orthorhombic Hf2NbFe (Cmcm) / DFT (r2SCAN) / atomic volume 18.3 Å³ per atom
monoclinic YIrO4 (Pc) / DFT (r2SCAN) / formation energy per atom -2.04 eV atom⁻¹